Calculations on C7H12AgNO3S in #5 with r²SCAN+rVV10 yield an E_form of -0.34 eV/atom. Calculations on TcLa6I10 in #2 with r²SCAN+rVV10 yield an E_form of -1.48 eV/atom. With r²SCAN, we obtain for Cu2AuAl in I-4m2 an E_form of -0.24 eV/atom. With r²SCAN+rVV10, we obtain for BaCdSbI in R-3m an E_form of -1.16 eV/atom. Calculations on PuU2K2Te6 in #12 with r²SCAN+rVV10 yield an E_form of -1.24 eV/atom. With r²SCAN, we obtain for AlGaFe3 in #166 an E_form of -0.07 eV/atom. Calculations on rubidium copper trifluoride in #127 with r²SCAN yield an E_form of -2.38 eV/atom. With r²SCAN+rVV10, we obtain for U2LiCs3Te6 in #12 an E_form of -1.20 eV/atom. With r²SCAN+rVV10, we obtain for Pu2HBr3 in C2/m an E_form of -1.48 eV/atom. Calculations on MgHfZn4 in P6/mmm with r²SCAN yield an E_form of -0.24 eV/atom. With r²SCAN+U, we obtain for Mn3O2F4 in C2/m an E_form of -2.54 eV/atom. Calculations on In6Pd4La in #187 with r²SCAN yield an E_form of -0.64 eV/atom. Calculations on NiVSrAs2 in #119 with r²SCAN yield an E_form of -0.84 eV/atom. With r²SCAN, we obtain for PdThPH in #187 an E_form of -1.08 eV/atom. Calculations on TlH2I in #59 with r²SCAN+rVV10 yield an E_form of -0.34 eV/atom. With r²SCAN+rVV10, we obtain for Fr2NaCmBr6 in Fm-3m an E_form of -2.04 eV/atom. Calculations on La2CoNi in P21/m with r²SCAN yield an E_form of -0.07 eV/atom. With r²SCAN+rVV10, we obtain for C14H8N2O9Ru3 in P-1 an E_form of -0.41 eV/atom. With r²SCAN, we obtain for AuCoNb in #63 an E_form of -0.07 eV/atom. Calculations on Ca3AgAl8 in R3m with r²SCAN yield an E_form of -0.21 eV/atom. Calculations on Bi4In2SrBa2 in #12 with r²SCAN+rVV10 yield an E_form of -0.80 eV/atom. With r²SCAN, we obtain for InSr4Si3 in #25 an E_form of -0.53 eV/atom. With r²SCAN, we obtain for Cu10LaBa in #47 an E_form of -0.04 eV/atom. With r²SCAN, we obtain for Sc2Nb3Ge4 in Pnma an E_form of -0.79 eV/atom. Calculations on Li2Bi(CO3)(PO4) in P21 with r²SCAN yield an E_form of -2.02 eV/atom. With r²SCAN, we obtain for Fe5ErP3 in #62 an E_form of -0.63 eV/atom. With r²SCAN, we obtain for Cu2Zn5 in C2/c an E_form of -0.09 eV/atom. With r²SCAN+rVV10, we obtain for Sc2Tl2TeS6 in #12 an E_form of -1.15 eV/atom. With r²SCAN, we obtain for PtPd2Ge in #69 an E_form of -0.39 eV/atom. Calculations on RhAgK2F6 in #225 with r²SCAN yield an E_form of -2.24 eV/atom. Calculations on AgCuSe in C2/m with r²SCAN yield an E_form of -0.14 eV/atom. With r²SCAN, we obtain for YLa2Si2 in #127 an E_form of -0.72 eV/atom.